Simulation summary

Compound & Space group & Theory & Calculated band gap [eV] \\
\hline
BiPdEu & P6$_3$mc, hexagonal & r²SCAN & 0.0 \\